[r²SCAN] TlLa2VMo2O12 in P-1, triclinic: computed band gap = 2.64 eV